Relaxed structures from a DFT study of Rh on Al's site in GaAlAs2 (P-4m2)

They can include metastable forms and reference structures, such as a clean host or a free molecule. Learned potentials proposed many of the starting structures, and made any amorphous part.

A periodic cell (Al11As24Ga12Rh), relaxed in r2SCAN:
48
Lattice="-4.0142 -8.0284 -5.6691 4.0142 -8.0284 5.6691 -8.0284 4.0142 5.6691" pbc="T T T"
Ga -4.033 -8.004 -5.626
Al -6.179 -6.009 -2.807
As -2.003 -7.893 -1.553
As -2.026 -4.16 -1.548
As -2.014 -12.024 -1.41
As -6.04 -8.033 -1.44
As -6.059 -3.99 -1.41
Ga -3.998 -7.991 -0.062
Ga -4.001 -4.06 -0.057
Ga -0.015 -12.056 0.047
Ga -8.004 -8.046 0.035
Ga -8.024 -3.985 0.083
As -4.024 -10.007 1.389
As -0.049 -10.007 1.394
As -7.986 -6.034 1.444
As -4.02 -6.03 1.419
As -0.008 -6.023 1.415
As -3.917 -2.028 1.36
As 0.019 -2.033 1.373
As -0.142 -14.044 1.551
As -7.889 -2.009 1.582
Rh -10.041 -2.006 2.614
Al 1.965 -10.05 2.798
Al -2.039 -10.022 2.831
Al -10.02 -6.005 2.788
Al -2.012 -6.023 2.831
Al 1.996 -6.017 2.828
Al -5.842 -2.024 2.849
Al -1.96 -2.008 2.812
Al -6.003 -10.022 2.862
Al -5.995 -6.042 2.88
As -2.006 -4.009 4.231
As -6.017 -12.014 4.307
As -6.01 -8.045 4.315
As -2.026 -8.03 4.258
As 1.992 -8.035 4.259
As -5.98 -4.019 4.26
As -5.975 -0.013 4.255
Ga -8.046 -3.976 5.6
Ga -8.046 -0.045 5.589
Ga -0.017 -8.019 5.672
Ga -3.99 -4.016 5.691
Ga -0.018 -4.002 5.669
Ga -3.998 -8.052 5.754
As -4.026 -6.011 7.125
As -0.097 -6.01 7.087
As -4.003 -2.019 7.124
Al -2.045 -6.005 8.562

A periodic cell (Al11As24Ga12Rh, atomic moments summing to 1.4 μB), relaxed in r2SCAN:
48
Lattice="-4.0142 -8.0284 -5.6691 4.0142 -8.0284 5.6691 -8.0284 4.0142 5.6691" pbc="T T T"
Al -6.011 -6.021 -2.84
Rh -2.005 -6.019 -2.83
As -2.01 -12.016 -1.428
As -6.026 -8.02 -1.419
As -2.011 -7.951 -1.396
As -2.015 -4.093 -1.398
As -6.018 -4.014 -1.425
Ga -4.025 -8.018 0.019
Ga 0.003 -8.017 0.012
Ga -8.031 -4.001 -0.014
Ga -4.024 -4.026 0.017
As 0.028 -14.046 1.443
As -0.004 -10.05 1.412
As -4.011 -10.043 1.42
As -8.029 -6.004 1.413
As -4.028 -6.021 1.449
As 0.005 -6.019 1.444
As -8.053 -2.004 1.435
As -4.012 -2.002 1.423
As -0.013 -1.99 1.415
Al -6.019 -10.033 2.829
Al -2.001 -10.041 2.833
Al -10.037 -5.971 2.81
Al -6.037 -6.012 2.848
Al -2.009 -6.013 2.843
Al -6.032 -2.006 2.828
Al -2.01 -1.998 2.842
As -6.022 -12.045 4.231
As 2.014 -8.058 4.242
As -6.025 -8.029 4.237
As -1.998 -8.031 4.235
As -2.013 -4.007 4.249
As -6.023 0.002 4.242
As -6.028 -4.005 4.25
Ga -4.011 -8.043 5.649
Ga -8.019 -12.033 5.659
Ga -8.025 -8.038 5.661
Ga 0.006 -8.035 5.664
Ga -4.022 -4.012 5.672
Ga -0.002 -4.014 5.665
Ga -8.021 -0.009 5.675
Ga -4.021 0.006 5.669
As -4.008 -6.037 7.076
As 0.006 -6.025 7.08
As -4.014 -2.004 7.09
Al -6.016 -6.074 8.475
Al -2.003 -6.027 8.494
Al -6.016 -2.005 8.504

A periodic cell (Al11As24Ga12Rh, charge +2), relaxed in r2SCAN:
48
Lattice="-4.0142 -8.0284 -5.6691 4.0142 -8.0284 5.6691 -8.0284 4.0142 5.6691" pbc="T T T"
Al -6.008 -6.027 -2.785
Rh -1.997 -6.036 -2.784
As -2.021 -8.043 -1.468
As -2.034 -4.042 -1.458
As -1.987 -12.066 -1.401
As -6.029 -8.051 -1.439
As -6.05 -3.996 -1.407
Ga -4.052 -8.031 -0.003
Ga -8.084 -4.063 -0.016
Ga -4.057 -4.042 0.004
As -3.998 -10.051 1.393
As -0.009 -10.039 1.422
As -8.029 -6.049 1.395
As -4.011 -6.04 1.413
As -0.008 -6.046 1.423
As -4.044 -2.019 1.407
As -0.036 -2.041 1.403
As 0.11 -14.065 1.476
As -8.128 -2.017 1.458
Al -6.015 -10.034 2.798
Al -2.018 -10.031 2.834
Al -10.041 -6.083 2.764
Al -6.027 -6.026 2.811
Al -2.014 -6.037 2.838
Al -2.036 -2.035 2.831
Al -6.04 -2.036 2.869
As -6.022 -12.045 4.206
As -6.011 -8.037 4.217
As -6.011 -4.045 4.243
As -1.999 -4.033 4.233
As -6.016 -0.009 4.23
As -2.012 -8.046 4.263
As 2.016 -8.036 4.277
Ga -4.04 -8.001 5.65
Ga -8.009 -4.012 5.644
Ga -8.009 -0.051 5.64
Ga -7.987 3.954 5.648
Ga -7.975 -7.999 5.654
Ga -0.001 -8.04 5.672
Ga -3.994 -4.018 5.654
Ga 0.003 -4.027 5.653
Ga -4.015 -0.035 5.651
As -3.984 -6.025 7.079
As 0.048 -6.029 7.075
As -4.013 -2.025 7.076
Al -5.999 -5.994 8.445
Al -1.97 -6.04 8.485
Al -6.01 -2.023 8.48

A periodic cell (Al11As24Ga12Rh, charge -2, atomic moments summing to 1.4 μB), relaxed in r2SCAN:
48
Lattice="-4.0142 -8.0284 -5.6691 4.0142 -8.0284 5.6691 -8.0284 4.0142 5.6691" pbc="T T T"
Al -6.078 -6.021 -2.856
Al -1.999 -9.983 -2.804
As -1.994 -7.925 -1.493
As -1.998 -4.121 -1.498
As -2.031 -12.034 -1.441
As -6.015 -8.016 -1.413
As -6.007 -4.024 -1.427
Ga -0.037 -16.02 0.03
Ga -0.041 -12.095 0.029
Ga -8.021 -8.01 0.015
Ga -3.95 -8.035 -0.029
Ga -0.051 -8.047 -0.028
Ga -7.99 -3.967 0.044
Ga -3.948 -4.013 -0.04
Ga -0.053 -3.992 -0.03
As -0.014 -10.06 1.415
As -4.027 -10.042 1.431
As -8.012 -6.011 1.446
As -4.016 -6.022 1.416
As 0.002 -6.017 1.395
As -3.954 -1.999 1.413
As 0.029 -1.991 1.423
As -0.084 -14.059 1.455
As -7.95 -2.004 1.488
Rh -10.047 -2.008 2.678
Al -2.007 -10.052 2.834
Al -1.997 -6.016 2.812
Al 1.984 -6.02 2.825
Al -5.949 -1.997 2.823
Al -1.969 -1.981 2.833
Al 1.971 -10.087 2.86
Al -6.019 -10.039 2.87
Al -6.002 -6.029 2.861
As -2.005 -8.022 4.224
As 1.99 -8.037 4.223
As -2.015 -4.007 4.236
As -6.024 -12.038 4.291
As -6.022 -8.035 4.287
As -6.016 -4.005 4.254
As -6.017 0.002 4.261
Ga -3.984 -8.07 5.713
Ga -0.004 -8.025 5.663
Ga -4.019 -4.021 5.684
Ga -0.013 -4.015 5.671
As -4.041 -6.024 7.11
As -0.07 -6.022 7.092
As -4.01 -2.003 7.107
Al -2.047 -6.011 8.536

A periodic cell (Al11As24Ga12Rh, charge -4), relaxed in r2SCAN:
48
Lattice="-4.0142 -8.0284 -5.6691 4.0142 -8.0284 5.6691 -8.0284 4.0142 5.6691" pbc="T T T"
Al -5.93 -6.046 -2.925
Al -2.02 -9.962 -2.765
As -2.051 -12.052 -1.47
As -5.949 -4.069 -1.459
As -1.974 -4.116 -1.463
As -5.997 -8.011 -1.406
As -1.995 -7.953 -1.445
Ga -0.053 -12.176 0.011
Ga -3.929 -8.08 -0.004
Ga -0.072 -8.104 -0.003
Ga -8.033 -8.001 -0.007
Ga -7.958 -3.959 -0.004
Ga -3.91 -3.986 -0.031
Ga -0.069 -3.944 0.005
As 0.011 -10.137 1.409
As -8.047 -6.002 1.437
As -4.014 -6.025 1.405
As 0.013 -6.02 1.355
As -8.082 -2.021 1.442
As -4.007 -1.974 1.448
As 0.128 -14.096 1.45
As -4.032 -10.098 1.454
As 0.019 -1.951 1.458
Al -1.975 -10.096 2.818
Al -6.017 -6.042 2.828
Al -1.979 -6.021 2.781
Al 1.968 -6.032 2.809
Rh -9.995 -2.027 2.821
Al -6.074 -1.987 2.785
Al -1.991 -1.966 2.838
Al -6.03 -10.08 2.866
Al 1.969 -10.138 2.881
As 1.975 -8.056 4.174
As -6.03 -8.049 4.244
As -1.978 -8.032 4.171
As -6.06 -4.012 4.222
As -2.027 -4.017 4.227
As -6.033 -12.084 4.266
As -6.05 0.002 4.25
Ga 0.006 -8.034 5.644
Ga -3.97 -8.121 5.665
Ga 3.955 -7.976 5.677
Ga -4.058 -4.045 5.659
Ga -0.014 -4.047 5.665
As -4.057 -6.06 7.079
As -0.02 -6.049 7.093
As -4.02 -2.017 7.084
Al -2.042 -6.032 8.494

A periodic cell (Al11As24Ga12Rh, charge -3, atomic moments summing to 0.7 μB), relaxed in r2SCAN:
48
Lattice="-4.0142 -8.0284 -5.6691 4.0142 -8.0284 5.6691 -8.0284 4.0142 5.6691" pbc="T T T"
Al -5.979 -6.028 -2.891
Al -2.009 -9.92 -2.782
As -2.037 -12.01 -1.453
As -6.003 -7.995 -1.388
As -1.994 -7.881 -1.443
As -1.994 -4.128 -1.421
As -5.961 -4.043 -1.439
Ga -0.043 -16 0.001
Ga -0.043 -12.118 0.016
Ga -0.064 -8.05 0.009
Ga -8.036 -7.993 0.011
Ga -3.936 -8.025 0.01
Ga -7.965 -3.952 -0.005
Ga -3.938 -3.97 0.006
Ga -0.061 -3.947 0.02
As 0.03 -14.07 1.429
As 0.004 -10.086 1.414
As -8.034 -5.983 1.439
As -4.022 -5.997 1.441
As 0.007 -6 1.407
As -8.04 -2.017 1.444
As -4.023 -10.053 1.45
As -3.998 -1.957 1.462
As 0.018 -1.939 1.452
Al -1.985 -10.067 2.834
Al -1.993 -6 2.819
Al 1.978 -6.013 2.836
Rh -10.034 -1.977 2.776
Al -6.048 -1.974 2.809
Al -6.024 -10.052 2.864
Al 1.979 -10.14 2.871
Al -6.023 -6.016 2.857
Al -1.986 -1.95 2.853
As 1.989 -8.058 4.195
As -1.992 -8.018 4.205
As -6.051 -3.991 4.249
As -2.023 -3.992 4.248
As -6.025 -12.058 4.266
As -6.031 -8.033 4.257
As -6.048 0.017 4.267
Ga -3.984 -8.101 5.675
Ga 0.006 -8.023 5.657
Ga -4.048 -4.022 5.68
Ga -0.009 -4.013 5.676
As -4.044 -6.048 7.087
As -0.027 -6.025 7.094
As -4.02 -1.999 7.103
Al -2.038 -6.02 8.507

A periodic cell (Al11As24Ga12Rh, charge -1, atomic moments summing to 0.7 μB), relaxed in r2SCAN:
48
Lattice="-4.0142 -8.0284 -5.6691 4.0142 -8.0284 5.6691 -8.0284 4.0142 5.6691" pbc="T T T"
Ga -4.039 -7.991 -5.599
Al -2.004 -10.027 -2.823
Al -6.152 -6.012 -2.811
As -2.011 -4.117 -1.581
As -2.014 -7.931 -1.537
As -2.019 -12.047 -1.419
As -6.029 -8.032 -1.425
As -6.063 -3.998 -1.396
Ga -3.968 -8.039 -0.053
Ga -0.053 -8.037 -0.07
Ga -3.975 -4.064 -0.076
Ga -8.008 -8.024 0.033
Ga -0.027 -12.067 0.054
Ga -8.032 -3.964 0.107
As -4.033 -10.037 1.416
As -0.036 -10.023 1.413
As -4.014 -6.041 1.403
As -0.003 -6.033 1.384
As -3.919 -2.035 1.362
As 0.026 -2.031 1.389
As -0.127 -14.017 1.537
As -8.004 -6.024 1.462
As -7.9 -1.953 1.551
Rh -10.034 -1.995 2.626
Al -2.03 -10.037 2.836
Al 1.971 -10.038 2.818
Al -1.999 -6.02 2.808
Al 1.986 -6.019 2.823
Al -5.868 -2.019 2.832
Al -1.96 -2 2.815
Al -6.013 -10.03 2.877
Al -5.991 -6.038 2.869
As -2.008 -8.019 4.233
As -2.009 -4.01 4.227
As -6.028 -12.021 4.318
As -6.016 -8.037 4.308
As 2.002 -8.023 4.257
As -5.996 -4.015 4.255
As -5.98 -0.01 4.25
Ga -8.057 -0.034 5.586
Ga -3.982 -8.041 5.729
Ga -0.01 -8.026 5.666
Ga -4 -4.009 5.684
Ga -0.016 -4.017 5.668
As -4.028 -6 7.116
As -0.091 -6.022 7.093
As -4.005 -2.007 7.119
Al -2.048 -6.002 8.558

A periodic cell (Al11As24Ga12Rh, charge -1, atomic moments summing to 2.1 μB), relaxed in r2SCAN:
48
Lattice="-4.0142 -8.0284 -5.6691 4.0142 -8.0284 5.6691 -8.0284 4.0142 5.6691" pbc="T T T"
Al -2.008 -10.02 -2.822
Al -5.999 -6.019 -2.849
Rh -2.004 -6.017 -2.822
As -2.014 -12.045 -1.429
As -6.019 -8.019 -1.419
As -2.009 -8.017 -1.428
As -6.011 -4.017 -1.424
As -2.006 -4.024 -1.426
Ga -0.005 -16.037 0.01
Ga -0.004 -12.064 0.006
Ga -8.032 -8.019 -0.003
Ga -3.994 -8.038 -0.001
Ga -0.025 -8.044 -0.005
Ga -8.02 -3.994 0.006
Ga -3.992 -4 -0.003
Ga -0.023 -3.991 -0.002
As 0.034 -14.051 1.435
As 0.004 -10.053 1.425
As -4.019 -10.047 1.43
As -8.033 -6.015 1.421
As -4.016 -6.019 1.419
As 0 -6.017 1.408
As -8.053 -2.007 1.435
As -4.016 -1.994 1.432
As 0.002 -1.989 1.432
Al 2.007 -10.052 2.843
Al -6.024 -10.039 2.843
Al -1.999 -10.046 2.835
Al -6.022 -6.018 2.833
Al -2.002 -6.016 2.823
Al 1.996 -6.022 2.826
Al -6.04 -2.001 2.828
Al -2.005 -1.992 2.839
As -6.025 -12.048 4.246
As -6.023 -8.025 4.241
As -2.001 -8.025 4.23
As 2.007 -8.029 4.239
As -6.031 -4.01 4.244
As -2.012 -4.01 4.241
As -6.031 0.004 4.248
Ga -4.006 -8.053 5.67
Ga 0.002 -8.029 5.665
Ga -4.023 -4.017 5.669
Ga -0.003 -4.019 5.668
As -4.017 -6.028 7.083
As -0.002 -6.025 7.089
As -4.016 -2.005 7.089
Al -2.012 -6.022 8.503

A periodic cell (Al11As24Ga12Rh, charge +1, atomic moments summing to 0.7 μB), relaxed in r2SCAN:
48
Lattice="-4.0142 -8.0284 -5.6691 4.0142 -8.0284 5.6691 -8.0284 4.0142 5.6691" pbc="T T T"
Ga -4.005 -8.018 -5.655
Al -6.086 -6.002 -2.801
As -1.998 -7.968 -1.478
As -2.023 -4.07 -1.47
As -2.006 -12.028 -1.405
As -6.037 -8.026 -1.438
As -6.054 -3.98 -1.406
Ga -4.021 -12.025 0
Ga -8.02 -8.039 0.009
Ga -4.03 -7.997 -0.028
Ga -8.057 -4.012 0.032
Ga -4.036 -4.033 -0.014
As -4.015 -10.01 1.399
As -0.031 -10.018 1.421
As -8.01 -6.027 1.423
As -4.018 -6.022 1.421
As -0.01 -6.021 1.433
As -3.986 -2.008 1.396
As -0.01 -2.011 1.393
As -0.018 -14.03 1.51
As -8.013 -2.006 1.521
Al -6.012 -10.013 2.839
Al -2.033 -10.011 2.841
Al -10.032 -6.026 2.781
Al -2.018 -6.014 2.844
Rh -10.038 -1.997 2.801
Al -1.998 -2.009 2.829
Al -6.015 -6.019 2.852
Al -5.954 -2.016 2.861
As -2.003 -4.006 4.243
As -6.002 0.003 4.248
As -6.024 -12.018 4.259
As -6.012 -8.025 4.273
As -2.025 -8.022 4.268
As 1.998 -8.021 4.278
As -5.998 -4.017 4.259
Ga -8.015 -3.987 5.648
Ga -8.019 -0.031 5.637
Ga -8.017 -8.004 5.683
Ga -4.023 -8.014 5.712
Ga -0.017 -8.016 5.681
Ga -3.994 -4.004 5.679
As -4.007 -6.005 7.109
As -0.025 -6.003 7.087
As -4.008 -2.005 7.104
Al -6.031 -5.999 8.465
Al -2.009 -6.01 8.528
Al -6.02 -2 8.496

A periodic cell (Al23As48Ga24Rh, atomic moments summing to 1.4 μB), relaxed in r2SCAN:
96
Lattice="8.0284 0 -11.3381 4.0142 12.0426 -5.6691 8.0284 4.0142 11.3381" pbc="T T T"
Al 10.044 10.036 -14.176
As 10.035 8.026 -12.764
As 10.038 12.05 -12.773
As 14.108 12.084 -12.83
Ga 12.064 12.091 -11.387
Ga 8.031 8.022 -11.342
Ga 12.037 8.032 -11.345
As 12.063 10.058 -9.95
As 8.045 1.991 -9.904
As 8.026 6.017 -9.917
As 12.036 6.022 -9.911
As 8.034 10.036 -9.925
As 16.063 14.058 -9.921
Rh 10.036 2.012 -8.514
Al 6.023 6.015 -8.503
Al 10.028 6.011 -8.504
Al 6.028 10.033 -8.508
Al 10.047 10.047 -8.527
Al 14.053 10.04 -8.512
Al 14.057 14.047 -8.508
As 6.023 4.011 -7.092
As 10.041 3.986 -7.106
As 6.022 8.026 -7.093
As 10.041 8.029 -7.108
As 14.044 8.029 -7.101
As 6.018 12.037 -7.093
As 10.04 12.046 -7.101
As 14.053 12.043 -7.092
Ga 8.034 4.024 -5.679
Ga 12.027 4.024 -5.675
Ga 4.018 8.028 -5.667
Ga 8.033 8.023 -5.681
Ga 12.038 8.027 -5.677
Ga 8.025 12.03 -5.674
Ga 12.044 12.044 -5.676
Ga 16.061 12.039 -5.669
As 4.015 2.009 -4.253
As 8.034 2.021 -4.252
As 4.016 10.042 -4.254
As 8.041 10.022 -4.26
As 12.044 10.037 -4.254
As 4.014 6.02 -4.245
As 8.022 6.019 -4.244
As 12.038 6.033 -4.244
As 16.06 10.033 -4.245
As 12.046 14.051 -4.249
As 16.062 14.052 -4.249
Al 6.031 10.036 -2.862
Al 2.008 1.998 -2.838
Al 6.019 2.009 -2.839
Al 2.009 6.011 -2.829
Al 6.01 6.015 -2.822
Al 10.031 6.017 -2.834
Al 14.046 6.019 -2.839
Al 10.041 10.029 -2.839
Al 14.05 10.03 -2.839
Al 10.05 14.036 -2.813
Al 14.056 14.044 -2.836
As 1.993 4.001 -1.414
As 5.997 3.997 -1.394
As 10.029 4.01 -1.422
As 14.039 4.01 -1.434
As 6.017 8.032 -1.419
As 10.027 8.025 -1.423
As 14.037 8.025 -1.423
As 10.059 12.03 -1.413
As 14.056 12.036 -1.424
Ga 3.968 3.988 0.045
Ga 8.022 4.012 0.001
Ga 12.04 4.016 -0.004
Ga 16.045 4.023 -0.007
Ga 8.023 8.026 -0.001
Ga 12.031 8.028 -0.003
Ga 16.041 8.014 0.009
Ga 12.059 12.036 0.005
Ga 8.05 12.055 -0.008
As 8.022 6.023 1.422
As 12.035 6.026 1.417
As 8.03 10.04 1.418
As 12.048 10.034 1.425
As 12.05 14.051 1.419
As 3.99 1.944 1.489
Al 6.016 6.013 2.835
Al 10.031 6.021 2.831
Al 14.05 6.026 2.82
Al 10.04 10.036 2.831
Al 10.04 14.043 2.828
As 10.036 4.013 4.241
As 10.03 8.03 4.244
As 10.04 12.041 4.248
As 6.015 4.011 4.25
Ga 8.028 4.015 5.662
Ga 12.045 4.014 5.66
Ga 8.021 8.028 5.663
Ga 12.042 8.029 5.662
As 8.027 6.024 7.088

A periodic cell (Al23As48Ga24Rh, atomic moments summing to 1.4 μB), relaxed in r2SCAN:
96
Lattice="8.0284 0 -11.3381 4.0142 12.0426 -5.6691 8.0284 4.0142 11.3381" pbc="T T T"
Ga 12.046 12.047 -16.968
Al 10.035 6.008 -14.153
As 10.03 8.026 -12.757
As 10.018 12.031 -12.761
As 14.054 12.035 -12.85
Ga 12.045 8.034 -11.352
Ga 12.057 12.052 -11.391
Ga 8.04 3.989 -11.291
Ga 8.026 8.032 -11.332
Ga 8.021 12.038 -11.328
As 8.022 6.026 -9.915
As 12.051 6.037 -9.921
As 8.021 10.038 -9.902
As 12.045 10.05 -9.938
As 16.051 14.049 -9.944
As 8.017 1.998 -9.826
Rh 10.038 2.004 -8.506
Al 10.039 6.064 -8.526
Al 6.018 10.045 -8.479
Al 14.048 10.04 -8.521
Al 10.038 10.06 -8.507
As 10.041 4.021 -7.184
As 6.004 4.012 -7.097
As 6.013 8.022 -7.091
As 14.056 8.037 -7.098
As 10.045 8.052 -7.093
As 14.049 12.044 -7.106
As 6.026 12.052 -7.057
As 10.032 12.061 -7.078
Ga 8.04 3.998 -5.724
Ga 12.034 4.005 -5.711
Ga 8.029 8.024 -5.684
Ga 12.052 8.034 -5.672
Ga 12.051 12.045 -5.673
Ga 16.049 12.035 -5.674
Ga 8.027 12.064 -5.621
As 8.032 2.005 -4.281
As 8.035 6.004 -4.274
As 12.041 6.013 -4.267
As 4.006 10.012 -4.254
As 8.041 10.024 -4.252
As 16.058 14.047 -4.259
As 12.067 14.052 -4.256
As 4.01 2.007 -4.245
As 4.004 6.01 -4.246
As 12.058 10.036 -4.245
As 16.062 10.033 -4.24
Al 10.032 2.004 -2.86
Al 6.023 5.998 -2.85
Al 10.035 6.017 -2.851
Al 6.023 9.993 -2.862
Al 2.013 2.008 -2.813
Al 6.027 2.007 -2.849
Al 14.05 6.017 -2.838
Al 10.047 10.035 -2.837
Al 14.061 10.03 -2.821
Al 18.058 14.041 -2.84
Al 10.086 14.054 -2.813
Al 14.063 14.051 -2.834
As 2.013 4.004 -1.387
As 6.019 4 -1.421
As 10.03 4.008 -1.442
As 14.055 4.018 -1.414
As 6.024 8.004 -1.433
As 10.037 8.023 -1.433
As 14.06 8.015 -1.407
As 10.057 12.04 -1.42
As 14.055 12.045 -1.419
Ga 4.018 4.003 0.039
Ga 8.028 4.012 -0.011
Ga 12.033 4.012 -0.016
Ga 8.027 8.022 -0.013
Ga 12.039 8.025 -0.006
Ga 8.022 12.049 -0.047
Ga 12.057 12.043 0.013
As 8.023 6.019 1.412
As 12.014 6.016 1.408
As 8.018 10.039 1.394
As 12.039 10.031 1.419
As 12.047 14.054 1.431
As 4.027 2.02 1.516
Al 6.025 6.027 2.833
Al 10.02 6.018 2.832
Al 13.998 6.012 2.846
Al 10.023 10.036 2.816
Al 14.044 10.033 2.832
Al 10.028 14.054 2.825
As 10.036 4.014 4.25
As 10.026 8.03 4.236
As 10.02 12.039 4.23
As 6.042 4.024 4.251
Ga 8.039 4.022 5.684
Ga 8.029 8.032 5.671
Ga 12.03 8.027 5.666
Ga 12.024 12.024 5.656
As 8.038 6.029 7.102

A periodic cell (Al23As48Ga24Rh, charge +2), relaxed in r2SCAN:
96
Lattice="8.0284 0 -11.3381 4.0142 12.0426 -5.6691 8.0284 4.0142 11.3381" pbc="T T T"
As 10.029 8.03 -12.765
As 10.026 12.031 -12.754
As 14.059 12.106 -12.787
Ga 8.053 4.046 -11.351
Ga 12.034 8.042 -11.358
Ga 12.007 12.072 -11.329
As 8.096 2.005 -9.881
As 8.016 6.028 -9.923
As 12.058 6.037 -9.92
As 8.026 10.03 -9.919
As 12.049 10.043 -9.927
As 16.065 14.05 -9.894
Al 10.034 6.022 -8.554
Al 6.023 2.005 -8.456
Rh 10.036 2.009 -8.501
Al 10.024 10.03 -8.511
Al 14.044 10.044 -8.499
Al 14.052 14.05 -8.485
As 6.01 4.023 -7.087
As 10.039 3.95 -7.12
As 6.012 8.027 -7.095
As 10.041 8.005 -7.093
As 14.051 8.031 -7.099
As 6.024 12.04 -7.104
As 10.034 12.042 -7.076
As 14.041 12.044 -7.083
Ga 7.987 3.991 -5.659
Ga 12.086 3.986 -5.658
Ga 8.02 8.016 -5.692
Ga 12.05 8.022 -5.678
Ga 4.045 11.998 -5.673
Ga 8.004 11.999 -5.675
Ga 12.044 12.026 -5.655
Ga 16.049 12.037 -5.667
As 4.006 2.008 -4.257
As 8.037 6.017 -4.256
As 12.031 6.014 -4.258
As 12.015 14.046 -4.259
As 8.025 2.009 -4.228
As 4.013 6.02 -4.247
As 4.001 10.017 -4.246
As 8.039 10.013 -4.249
As 12.049 10.014 -4.239
As 16.055 10.033 -4.249
As 16.034 14.039 -4.245
Al 6.02 10.031 -2.877
Al 5.996 2.006 -2.829
Al 6.012 6.019 -2.839
Al 10.036 6.008 -2.83
Al 14.058 6.005 -2.847
Al 10.045 10.021 -2.833
Al 14.062 10.024 -2.827
Al 18.058 10.046 -2.846
Al 10.039 14.047 -2.793
Al 14.028 14.047 -2.829
Al 18.044 14.046 -2.839
As 2.009 4.015 -1.436
As 6.021 4.007 -1.402
As 10.041 4.011 -1.409
As 14.056 4.026 -1.4
As 6.028 8.043 -1.422
As 10.045 8.018 -1.426
As 14.051 8.002 -1.415
As 10.042 12.031 -1.422
As 14.042 12.036 -1.427
Ga 8.034 4.022 0.011
Ga 12.047 4.005 0.016
Ga 3.988 4.056 -0.006
Ga 8.04 8.022 -0.008
Ga 12.047 8.027 0.005
Ga 12.053 12.037 0.008
Ga 8.072 12.061 0.019
Ga 16.049 12.052 -0.016
As 8.049 6.027 1.426
As 12.075 6.02 1.418
As 8.009 10.029 1.41
As 12.039 10.033 1.421
As 12.041 14.045 1.419
As 3.95 2.003 1.455
Al 6.039 6.029 2.832
Al 10.06 6.026 2.841
Al 10.031 10.046 2.824
Al 14.04 10.038 2.832
Al 14.047 14.037 2.825
Al 10.059 14.05 2.854
As 6.034 4.022 4.245
As 10.031 4.015 4.243
As 10.024 8.038 4.237
As 10.026 12.04 4.248
Ga 8.041 4.011 5.678
Ga 12.023 4.009 5.674
Ga 8.023 8.034 5.664
Ga 12.02 8.034 5.668
Ga 12.034 12.025 5.656
As 8.028 6.023 7.078
Al 10.03 6.021 8.49

A periodic cell (Al23As48Ga24Rh, charge -2, atomic moments summing to 1.4 μB), relaxed in r2SCAN:
96
Lattice="8.0284 0 -11.3381 4.0142 12.0426 -5.6691 8.0284 4.0142 11.3381" pbc="T T T"
Al 10.059 10.044 -14.159
Al 10.035 6.005 -14.136
As 14.052 12.155 -12.854
As 10.043 12.053 -12.752
As 10.038 8.029 -12.743
Ga 12.114 12.034 -11.385
Ga 8.03 8.017 -11.314
Ga 12.053 8.014 -11.318
Ga 8.044 12.043 -11.329
As 7.929 2.006 -9.867
As 8.027 6.006 -9.907
As 12.026 6.002 -9.912
As 8.023 10.037 -9.9
As 12.047 10.03 -9.919
As 16.051 14.044 -9.946
Rh 10.028 2.005 -8.688
Al 6.023 6.016 -8.493
Al 10.03 5.967 -8.47
Al 10.05 10.027 -8.505
Al 14.053 10.022 -8.51
Al 6.018 10.058 -8.472
As 10.033 3.897 -7.184
As 6.024 4.01 -7.083
As 6.023 8.032 -7.08
As 10.027 8.021 -7.096
As 14.042 8.024 -7.081
As 10.046 12.038 -7.109
As 14.063 12.039 -7.105
As 6.019 12.057 -7.047
Ga 4.028 4.016 -5.658
Ga 8.096 4.016 -5.714
Ga 11.975 4.013 -5.721
Ga 4.015 8.043 -5.652
Ga 8.036 8.043 -5.652
Ga 12.025 8.022 -5.665
Ga 16.059 12.038 -5.666
Ga 12.05 12.053 -5.69
Ga 8.058 12.097 -5.635
As 8.029 2.002 -4.277
As 8.027 6.023 -4.255
As 12.037 6.016 -4.252
As 12.035 10.048 -4.262
As 12.11 14.049 -4.252
As 16.093 14.057 -4.252
As 4.017 2.008 -4.231
As 4.005 6.025 -4.232
As 16.059 10.031 -4.233
As 4.025 10.051 -4.242
As 8.024 10.054 -4.246
Al 10.033 2.004 -2.866
Al 10.099 14.048 -2.851
Al 2.011 2.009 -2.802
Al 6.048 2.008 -2.842
Al 6.033 6.03 -2.837
Al 10.031 6.033 -2.844
Al 14.029 6.027 -2.832
Al 14.033 10.046 -2.84
Al 6.027 10.088 -2.804
Al 10.028 10.052 -2.838
Al 14.095 14.051 -2.835
As 1.999 4.004 -1.377
As 6.025 4.021 -1.438
As 10.03 4.013 -1.442
As 14.035 4.005 -1.442
As 6.015 8.036 -1.426
As 10.018 8.039 -1.425
As 14.033 8.044 -1.434
As 10.035 12.049 -1.414
As 14.054 12.047 -1.412
Ga 7.962 12.038 -0.051
Ga 4.038 3.959 0.037
Ga 8.027 4.005 -0.014
Ga 12.032 4.024 -0.017
Ga 16.021 4.065 0.033
Ga 8.011 8.025 0.005
Ga 12.026 8.027 -0.008
Ga 16.018 7.978 0.038
Ga 12.033 12.038 0.005
As 7.991 6.01 1.419
As 11.969 6.022 1.418
As 8.032 10.036 1.42
As 12.04 10.028 1.43
As 12.045 14.052 1.431
As 4.1 2.005 1.478
Al 5.994 6.008 2.843
Al 9.987 6.018 2.838
Al 13.98 6.024 2.82
Al 10.027 10.03 2.839
Al 10.011 14.046 2.815
As 10.038 12.044 4.25
As 6.017 4.003 4.254
As 10.038 4.013 4.259
As 10.037 8.026 4.26
Ga 8.016 4.021 5.674
Ga 8.024 8.023 5.677
As 8.029 6.023 7.113
